Simulation summary

| Formula | Case | Method | Remark | Ns↑ − Ns↓ in the atom's PAW sphere [electrons] | Spin-up minus spin-down p occupancy of the atom's PAW sphere [electrons] |
|---|---|---|---|---|---|
| amorphous InGaZnO_x (In/Ga/Zn molar ratio 1/3/6) | O atom (neighbours Zn at 1.93 Å (which has 4 O), Zn at 2.03 Å (4 O), In at 2.17 Å (5 O), In at 2.29 Å (4 O); 2.9 Å from the defect) at an O vacancy (charge +1; the missing O was bonded to 1 In and 2 Zn; nearest metals In at 2.0 Å, Zn at 2.5 Å, Zn at 2.9 Å, Zn at 2.9 Å and Zn at 3.0 Å) | r²SCAN | a learned potential made the glass; it may ionize in a larger cell; this form is never the stable one in HSE06 | 0.009 | 0.033 |